Computed values

r2SCAN+rVV10 predicts that C$_{13}$H$_{14}$ClN$_{3}$O$_{3}$ (P-1, #2) has a nearest neighbours (C–Cl) of 1.75 Å. r²SCAN gives LiFePt6 (Fm-3m) a nearest neighbours (Fe–Pt) of 2.73 Å and a nearest neighbours (Li–Pt) of 2.73 Å. r2SCAN+rVV10 predicts that C$_{10}$H$_{6}$Cl$_{3}$NO$_{2}$S (P-1, #2) has a nearest neighbours (C–H) of 1.09 Å, a nearest neighbours (C–O) of 1.21 Å, a nearest neighbours (C–N) of 1.30 Å, a nearest neighbours (C–C) of 1.38 Å, a nearest neighbours (N–S) of 1.62 Å and a nearest neighbours (C–Cl) of 1.69 Å. r2SCAN+rVV10 predicts that C$_{16}$H$_{14}$F$_{2}$N$_{2}$O$_{2}$ (P-1, #2) has a nearest neighbours (H–N) of 1.02 Å, a nearest neighbours (C–H) of 1.08 Å, a nearest neighbours (C–O) of 1.23 Å, a nearest neighbours (C–F) of 1.37 Å and a nearest neighbours (C–C) of 1.39 Å. r2SCAN+rVV10 predicts that BaGa2Cl8 (P2/c) has a nearest neighbours (Ga–Cl) of 2.18 Å and a nearest neighbours (Ba–Cl) of 3.14 Å. r²SCAN predicts that Ca2Pt3CuGe4 (P-4m2) has a nearest neighbours (Pt–Ge) of 2.47 Å, a nearest neighbours (Cu–Ge) of 2.50 Å and a nearest neighbours (Ca–Ge) of 3.26 Å. r²SCAN predicts that Sc$_{8}$Fe$_{2}$Ga (C2/m, #12) has a nearest neighbours (Sc–Fe) of 2.61 Å and a nearest neighbours (Sc–Ga) of 2.92 Å. r²SCAN gives Ba$_{2}$SrGe$_{12}$O$_{27}$ (C2, #5) a nearest neighbours (Ge–O) of 1.74 Å, a nearest neighbours (Sr–O) of 2.65 Å and a nearest neighbours (Ba–O) of 2.71 Å. r²SCAN gives V$_{5}$Ge$_{3}$ (I4/mcm, #140) a nearest neighbours (Ge–Ge) of 2.41 Å, a nearest neighbours (V–V) of 2.41 Å and a nearest neighbours (V–Ge) of 2.53 Å. r2SCAN+U+rVV10 predicts that Tl$_{3}$TiCl$_{6}$ (P2$_{1}$/c, #14) has a nearest neighbours (Ti–Cl) of 2.41 Å and a nearest neighbours (Tl–Cl) of 3.07 Å. r2SCAN+rVV10 predicts that Ba2SrBi2 (P4/mbm) has a nearest neighbours (Sr–Bi) of 3.48 Å and a nearest neighbours (Ba–Ba) of 3.51 Å. r²SCAN predicts that SrZrRh (P4/nmm) has a nearest neighbours (Zr–Rh) of 2.67 Å and a nearest neighbours (Sr–Rh) of 3.50 Å.